Calculated properties

| crystal | symmetry | functional | remark | MgSe–MgO mixing energy (P63mc endmembers as reference) [meV per atom] |
|---|---|---|---|---|
| orthorhombic Mg3SeO2 | Cmc2_1 | DFT-PBEsol | doubtful: the cell and its end members may not have kept one structure | 24.02 |